Computed values

Formula; Symmetry; Functional; Result
monoclinic PbFe2Cl8; C2/m, monoclinic; r2SCAN+U+rVV10; spacing between the uppermost valence band and the next one of like spin 0.00 eV
trigonal TlBaPuCl6; P-31c, trigonal; r2SCAN+rVV10; "spacing between the uppermost valence band and the next one of like spin 0.00 eV; depth of the opposite-spin valence-band top below the VBM 1.66 eV"
monoclinic EuGe(PO4)2; C2/m, monoclinic; r2SCAN meta-GGA; spacing between the uppermost valence band and the next one of like spin 0.00 eV
LiMgPdF6; P42nm; r2SCAN meta-GGA; "spacing between the uppermost valence band and the next one of like spin 0.00 eV; depth of the opposite-spin valence-band top below the VBM 1.12 eV"
cubic Tl6MnBr8; Fm-3m, cubic; r2SCAN+U+rVV10; spacing between the uppermost valence band and the next one of like spin 0.00 eV
rhombohedral MnPd3O8; R-3m, rhombohedral; r2SCAN meta-GGA; spacing between the uppermost valence band and the next one of like spin 0.00 eV
triclinic Li2CuPdF6; P1, triclinic; r2SCAN meta-GGA; spacing between the uppermost valence band and the next one of like spin 0.24 eV
trigonal CeScI6; P-31m, trigonal; r2SCAN+rVV10; "spacing between the uppermost valence band and the next one of like spin 0.91 eV; depth of the opposite-spin valence-band top below the VBM 0.93 eV"